* a-InGaZnO4 model prepared by cooling at 3 K/ps, Ga atom (neighbours O at 1.81, 1.85, 1.87 and 1.87 Å; nearest metal Zn at 2.80 Å; 2.29 Å from the defect) at an O vacancy (charge +2; the missing O was bonded to 2 In, 1 Ga and 1 Zn; nearest metals In at 2.0 Å, Zn at 2.1 Å, Ga at 2.3 Å, In at 2.8 Å and In at 2.8 Å): LAK ΔSCF on r2SCAN geometries (remark: not checked against measurements; a learned potential made the glass; includes a lasting rearrangement of the glass; without the cell's charged background, about 0.2 eV higher per unit of positive charge) ΔEB(Ga 2p) with respect to the pristine-film Ga average 0.04 eV